1. In3Al2PSb4 in Cm, monoclinic: DFT-LDA (remark: doubtful: it includes the strain energy of another functional's geometry) formation energy -0.13 eV/atom
2. HfZrSe3Te in C2/m, monoclinic: rVV10 formation energy -1.16 eV/atom
3. Sn2PtSe6 in P-31m, sheet, 1 layer: r²SCAN+rVV10+SOC formation energy -0.39 eV/atom
4. ScTlGeBr6 in P312, trigonal: DFT-LDA (remark: doubtful: it includes the strain energy of another functional's geometry) formation energy -1.37 eV/atom
5. Mg3Be3NiO8 in C2/m, monoclinic: SCAN formation energy -2.37 eV/atom
6. Ca2Y2Au3 in R-3m, rhombohedral: SCAN+rVV10 (remark: doubtful: it includes the strain energy of another functional's geometry) formation energy -0.89 eV/atom
7. Ca3EuGe2As4 in Cm, monoclinic: MACE-MPA-0 (machine-learned potential) formation energy -0.83 eV/atom
8. RuIn3 in P42/mnm: r²SCAN+D3(BJ)+SOC (remark: doubtful: it includes the strain energy of another functional's geometry) formation energy -0.24 eV/atom
9. MgLa2Y in P4mm, tetragonal: BLYP (remark: doubtful: it includes the strain energy of another functional's geometry) formation energy -0.03 eV/atom
10. MgSnBi2 in I-42d: vdW-DF-cx (remark: doubtful: it includes the strain energy of another functional's geometry) formation energy 0.04 eV/atom
11. Fe6Co5Ni in P-3m1, trigonal: DFT-LDA (remark: doubtful: it includes the strain energy of another functional's geometry) formation energy 0.05 eV/atom
12. Au2Cu in Pnma: SevenNet-l3i5 (machine-learned potential) formation energy -0.03 eV/atom